Calculated properties

SnSb₄Te₇ in P3̄m1, #164, substitutional Ge impurity at the Sb site (site 1 of 2), 1 out of 12
functional: rMS-RPBEl
remark: doubtful: it includes the strain energy of another functional's geometry
substitution energy E_sub: 0.2 eV

Pb₆SSe₃Te₂ in Pmm2, #25, substitutional Ga impurity at the Pb site (site 1 of 6), 1 out of 24
functional: MACE-MPA-0 (machine-learned potential)
substitution energy E_sub: 0.5 eV